Computed values

DFT (PBEsol) gives Mn7Al2 (space group No. 164) (remark: doubtful) a lowest optical phonon at the zone centre (negative if imaginary) of 144.3 cm⁻¹.
DFT (PBEsol) gives K2SnCl6 (space group No. 164) an elastic constant C11 of 30.15 GPa, an elastic constant C12 of 9.91 GPa, an elastic constant C13 of 0.61 GPa, an elastic constant C33 of 7.51 GPa, an elastic constant C44 of -1.74 GPa and a highest zone-centre vibration of the computed cell of 300.8 cm⁻¹.